Computed values

formula, space group, system, functional, remark, result, lab value
P, "R-3m, No. 166", -, HSE06+D3(BJ), -, hole mass (harmonic mean over directions) 1.525 m_e, "P (black phosphorus, Cmce): hole mass = 0.166 m_e (single crystal, cyclotron mass, field perpendicular to bc plane, 10.4 meV, cyclotron resonance)"
InScGe₂O₇, "C2, No. 5", -, MS1, -, hole mass (harmonic mean over directions) 1.594 m_e, -
Mg₂SnO₄, "C2/m, No. 12", -, LDA, doubtful, hole mass (harmonic mean over directions) 2.640 m_e, -
Nb₂SbO₇F, "Cmmm, No. 65", -1.5% (001) biaxial strain, r²SCAN, -, "hole mass (harmonic mean over directions) 2.149 m_e; energy relative to the unstrained cell 11.12 meV/atom; mean in-plane stress, positive in tension -9.774 GPa", -